DFT results

formula; system; functional; remark; result
cleavage of Al(CH3)2ClF* into Al(CH3)ClF* and CH3* on γ-TiAl(110) terminated by Al; -; RPBE//rev-vdW-DF2; this method puts whole depositions too far uphill; Δ_rE for separately adsorbed species 0.11 eV
reaction (Cp)* → cyclo[CCHCHCHCH]* + H* on Al/Ni-terminated NiAl(110) precovered with 12.8 Al per nm²; periodic surface cell of 0.94 square nanometres; r2SCAN+rVV10//rev-vdW-DF2; "not checked against measurements; the surface itself rearranges"; Δ_rE for separately adsorbed species 0.45 eV
reaction Ru(cyclo[C(CH2CH2)CHCHCHCH])(dmpd)* → Ru(dmpd)* + cyclo[C(CH2CH2)CHCHCHCH]* on Ru(10-11); dmpd: 2,4-dimethylpentadienyl; rev-vdW-DF2; this method puts whole depositions too far uphill; Δ_rE for separately adsorbed species -0.26 eV
H2* dissociation to 2 H* on Ir(111) pre-covered with 15.5 Zn atoms/nm²; periodic surface cell of 1.03 square nanometres; rev-vdW-DF2; not checked against measurements; Δ_rE for separately adsorbed species 0.85 eV
amorphous MoO3 with 4.1 OH per nm² (a model of molybdenum's native oxide), carrying the product of O-H* + MoO2Cl2 → O-MoO2Cl* + HCl; reaction MoO2Cl* + H2 → (MoO2Cl·H2)* (with its H-H bond parted), 1.46 nm² cell; optB88-vdW//r2SCAN+rVV10; "not checked against measurements; one patch of a glass that a learned potential made; the path was followed in a higher electronic state; the precursor's own reaction is doubtful"; E(adsorbed products) − E(separated reactants) -0.51 eV
methylated amorphous SiO2 (a model of SiOCH), with 2.8 Si-CH3 and 1.4 OH per nm², carrying the product of O-H* + Ru(C6H6)(chd) → O-Ru(C6H6)(chd·H)*; reaction Ru(C6H6)(chd·H)* + H2 → Ru(chd·H)(H2)* + C6H6 (with further changes of bonds), 1.45 nm² cell; r2SCAN+rVV10; "not checked against measurements; one patch of a glass that a learned potential made; other bonds change too; the slab may have a lower form"; "E(adsorbed products) − E(separated reactants) 0.66 eV; E(separated products) − E(separated reactants) 1.21 eV; product desorption energy 0.55 eV"
reaction Zr(N(CH3)2)4* → Zr(N(CH3)2)3* + N(CH3)2* on Si-terminated ZrSi2(021) (axes c < a < b); -; r2SCAN+rVV10//rev-vdW-DF2; this method puts whole depositions too far uphill; Δ_rE for separately adsorbed species -1.01 eV
the reaction Mo((CH3)3CN)* → Mo(CH3C(CH2)(CH3)N)* + H* on Si-terminated tetragonal MoSi2(112); -; rev-vdW-DF2; this method puts whole depositions too far uphill; Δ_rE for separately adsorbed species -0.11 eV
clean (100) surface of TiN; reaction MeSO3H → CH3SO2* + HO* (MeSO3H = methanesulfonic acid), 1.16 nm² periodic slab model; RPBE//r2SCAN+rVV10; not checked against measurements; E(adsorbed products) − E(separated reactants) -2.75 eV
Mo (110), bare; "reaction [C4H9S]* + GaMe3 → Me* + [C4H9S]GaMe2 (GaMe3 = trimethylgallium) at a full inhibitor layer of butanethiol (bound by BuSH → C4H9S* + ½ H2; 5.9 per nm²), 1.54 nm² periodic slab model"; rev-vdW-DF2//r2SCAN+rVV10; "not checked against measurements; other bonds change too"; "E(adsorbed products) − E(separated reactants) 1.94 eV; E(separated products) − E(separated reactants) 2.66 eV"
bond scission of adsorbed Al(CH3)3Cl that gives Al(CH3)2Cl* and CH3* on the Al-terminated (110) surface of Al3Ta; -; RPBE//rev-vdW-DF2; this method puts whole depositions too far uphill; Δ_rE for separately adsorbed species -0.45 eV
surface reaction Ni(CO)4(ads) → Ni(CO)3(ads) + CO(ads) on Ni/Si-terminated NiSi(111) with preadsorbed Si at a coverage of 5.2 nm⁻²; periodic surface cell of 1.16 square nanometres; optB88-vdW//rev-vdW-DF2; "this method puts whole depositions too far uphill; the surface itself rearranges; an adsorbed state may be short-lived"; Δ_rE for separately adsorbed species -0.98 eV
the reaction SiH3OH* → SiH3* + OH* on W(110); -; rev-vdW-DF2; not checked against measurements; Δ_rE for separately adsorbed species -0.17 eV
Co (0001), bare; reaction aniline → NHPh* + H* (by N-H scission), 0.84 nm² periodic slab model; rev-vdW-DF2//r2SCAN+rVV10; not checked against measurements; reaction energy before product desorption, relative to the separated reactants, with the surface annealed -1.84 eV
amorphous Si28B6P4O75 (BPSG, 3 B : 2 P : 14 Si); reaction P=O + NH3 → P(NH2)-OH of one molecule with one P=O bond, minimum over the sampled bonds of this type; PBE0-D3(BJ) on r2SCAN+rVV10 geometries; "the same calculation in r2SCAN+rVV10 missed its lab check on reaction energies; the glass is a bond-switching model"; ΔE_r with respect to the isolated gas molecule and the empty glass host (exothermic if < 0) -0.24 eV
MoCl5* + SiCl3* → MoCl4* + SiCl4* step on the (110) surface of Mo3Si with Si termination; -; rev-vdW-DF2; this method puts whole depositions too far uphill; Δ_rE for separately adsorbed species 0.78 eV
the reaction CH2CHCHCO* + O* → CHCHCHCO* + OH* on Rh(211); -; rev-vdW-DF2; not checked against measurements; Δ_rE for separately adsorbed species -0.22 eV
Mo(NH2)(CO)* → Mo(CO)* + NH2* on the Mo/N-terminated β-Mo2N(001) surface; -; RPBE//rev-vdW-DF2; this method puts whole depositions too far uphill; Δ_rE for separately adsorbed species 0.80 eV
the reaction CH3CH2CH3* → CH3CH2CH2* + H* on Ni-terminated δ-Ni2Si(100) (axes b < a < c); -; r2SCAN+rVV10//rev-vdW-DF2; not checked against measurements; Δ_rE for separately adsorbed species 0.38 eV
Si(100)-(2×1), with one H on each dimer atom; etch step (*Si)2(*SiH)SiH + H2O2(g) → (*Si)2SiH(OH) + *SiH(OH) (H2O2 breaking the Si-Si dimer bond), 1.18 nm² cell; rev-vdW-DF2//r2SCAN+rVV10; "not checked against measurements; other bonds change too"; product energy with respect to the separated reactants -4.73 eV
CHCHCH* fragmentation step giving C2H2* + CH* on a θ-CuAl2(001) slab terminated by Al; -; optB88-vdW//rev-vdW-DF2; not checked against measurements; Δ_rE for separately adsorbed species 0.07 eV
surface reaction Ta(HBr)NBr* → TaNBr* + HBr* on the N termination of ε-phase TaN(10-11); -; RPBE//rev-vdW-DF2; this method puts whole depositions too far uphill; Δ_rE for separately adsorbed species -0.32 eV
*SiH2Cl → *SiH2 + *Cl on the Co/Si-terminated CoSi2(110) facet; -; r2SCAN+rVV10//rev-vdW-DF2; not checked against measurements; Δ_rE for separately adsorbed species -0.08 eV
amorphous HfO2 surface bearing 6.7 OH groups per nm²; reaction O-H* + hexyne → O-(hexyne·H)* (hexyne = 3-hexyne), 1.19 nm² periodic slab model; ωB97M-V//r2SCAN+rVV10; "not checked against measurements; one patch of a glass that a learned potential made"; E(adsorbed products) − E(separated reactants) -1.83 eV